First-principles data

According to RPBE on rescaled r2SCAN geometries, N trapped at a vacancy in Zr (P63/mmc) (N next to 5 Zr) (remark: not checked against measurements; a site further from the vacancy may bind it more) has an interstitial N–vacancy binding energy without zero-point correction (positive = attractive) of -0.45 eV and a N–vacancy binding energy (relative to interstitial N, positive for attraction, with r2SCAN ZPE correction) of -0.44 eV.

At the PBE0-D3(BJ)//ωB97X-D3(BJ) level, the gas-phase dissociative electron attachment e⁻ + Sn(NH2)3 → Sn(NH2)2 + NH2⁻ (remark: not checked against measurements) shows a thermochemical threshold E_th(0 K) of 0.72 eV.

According to PBEsol ΔSCF on r2SCAN+rVV10 geometries, a surface Al atom (bonded to 5 O; 0.7 Å below the adsorbate-free surface's top heavy atom) beside reacted GaMe3 (split into CH3Ga (on O) and 2 × CH3 (on Al)) on bare α-Al2O3(0001) (coverage 0.73 per nm²) (remark: its lab check passed, but had no case like this; other products may be lower) has an Al 2p3/2 BE shift from the substrate signal of -0.04 eV.

At the RPBE//r2SCAN+rVV10 level, the removal of one surface atom as H2O(g) on (-111) surface of hydroxylated monoclinic ZrO2, 4.5 bridging OH groups per nm², following adsorption of 0.8 HF per nm² (1.33 nm² cell) (remark: not checked against measurements; a rebuilt layer, which a real surface needn't reach; an upper bound) shows an energy of removal at the most favourable site found, using surface ligands where any are needed of 0.60 eV.